| compound | symmetry | functional | softest optical mode frequency at q = 0 (negative if unstable) [cm^-1] |
|---|---|---|---|
| Hg2MgS3 | Cc | SevenNet-0 (machine-learned potential) | 24.52 |